Computed values

When TlThF5 (P-1, no. 2) is calculated with DD-r2SCANH with spin-orbit coupling, the offset of the lowest direct gap above the band gap computed with DD-r²SCANH is 0.07 eV.
When LuAsO4 (I41/amd) is calculated with DD-r2SCANH with spin-orbit coupling, the offset of the lowest direct gap above the band gap computed with DD-r²SCANH is 0.00 eV.
We ran DD-r2SCANH with spin-orbit coupling on HfSeS (P21/m, no. 11) and found that its offset of the lowest direct gap above the band gap computed with DD-r²SCANH is 0.19 eV.
We ran DD-r2SCANH on Si2O3(OH)2 (C2, no. 5) and found that its offset of the lowest direct gap above the band gap computed with DD-r²SCANH is 0.04 eV.